Calculated properties

Calculations on O at a subsurface interstitial site of Si-terminated tetragonal WSi2(112) (O coverage 9.7 atoms/nm² (8 per cell), most weakly bound atom at its most stable subsurface site within 2.15 Å of the surface, the rest staying adsorbed) with RPBE on rescaled rev-vdW-DF2 geometries (remark: the same calculation in rev-vdW-DF2 missed its lab check on pure metals; the layer reconstructs the surface, and other reconstructions may be lower; metastable, as a structure with another adatom moved lies lower) yield an energy relative to O on the surface of 1.86 eV. With optB88-vdW//rev-vdW-DF2, we obtain for Al(Me-amd)I2 adsorbed on Al-terminated θ-CuAl2(001) (Me-amd: N,N'-dimethylacetamidinate) (remark: the same calculation in rev-vdW-DF2 missed its lab check on binding energies) a harmonic free energy of adsorption at 10 Pa (200 °C) of -0.40 eV, a harmonic free energy of adsorption at 10 Pa (300 °C) of -0.03 eV and a harmonic free energy of adsorption at 10 Pa (400 °C) of 0.33 eV. Calculations on outward diffusion of H at the ferromagnetic Co(0001) surface (H coverage 2.1 nm⁻², lowest-energy subsurface site (depth ≤ 2.15 Å) → lowest-energy adsorption site) with BEEF-vdW on rescaled rev-vdW-DF2 geometries yield an overall barrier (without zero-point energy) of 0.15 eV. Calculations on the Mg_i defect in ZnO (μi = μi(pure element) for every species) with hybrid DFT (HSE06) (remark: a lower state may be missing; not checked against measurements) yield a formation energy with Fermi level in mid gap of -1.62 eV, a most stable charge with Fermi level in mid gap of 2 e and a formation energy with Fermi level at valence band top (charge +2) of -4.16 eV.